Simulation summary

Q: What does DFT (r2SCAN) give for Be2Zn4S2TeSe3 in C2?
A: The mean distance between the beryllium site and the 4 closest atoms is 2.247 angstrom.

Task: estimate the DFT (r2SCAN) result for monoclinic BeCdSSe in #8.
Answer: mean distance between the beryllium site and the 4 closest atoms 2.238 angstrom

Task: estimate the DFT-PBEsol result for BeCd2Te3 in Cc.
Answer: mean distance between the beryllium site and the 4 closest atoms 2.451 angstrom

Task: estimate the DFT (r2SCAN) result for monoclinic ordered BeZnSe0.5S1.5 in #5.
Answer: mean distance between the beryllium site and the 4 closest atoms 2.153 angstrom

Task: estimate the DFT (r2SCAN) result for monoclinic Zn5BeSSe5 in #6.
Answer: mean distance between the beryllium site and the 4 closest atoms 2.276 angstrom

Q: What does DFT (r2SCAN) give for monoclinic Zn4BeSe4Te in #8?
A: The mean distance between the beryllium site and the 4 closest atoms is 2.296 angstrom.